Simulation summary

When Ni substituting for B in c-boron nitride (charge -1, spin 1, about Cs symmetry, nucleus: B with 4 N at 1.50 to 1.58 Å, 2.64 Å from the atom with the most spin, mean of 2 alike) is calculated with DFT-HSE06, the CQ(¹¹B) is -0.66 MHz, the EFG asymmetry parameter η is 0.22, the net unpaired spin inside the atomic Voronoi polyhedron is -0.002 electrons, the spin-up minus spin-down s occupation in the atom's PAW sphere is -0.001 electrons and the spin-up minus spin-down p occupation in the atom's PAW sphere is -0.002 electrons.
When B substituting for Al paired with Zr substituting for Al in aluminium nitride (charge 0, spin 1/2, about C1 symmetry, nucleus: B with 4 N at 1.59 to 1.72 Å, part of the defect, 3.15 Å from the atom with the most spin) is calculated with DFT-HSE06, the CQ(¹¹B) is 0.55 MHz, the EFG asymmetry parameter η is 0.76, the net unpaired spin inside the atomic Voronoi polyhedron is 0.019 electrons, the spin-up minus spin-down s occupation in the atom's PAW sphere is 0.006 electrons and the spin-up minus spin-down p occupation in the atom's PAW sphere is 0.012 electrons.